NaBa4Ga2B8O18Br3 [P4_2nm, No. 102] / r2SCAN+U, at the ground state's structure / estimated energy separation from the Ce³⁺ 5d state to the conduction band minimum 1.40 eV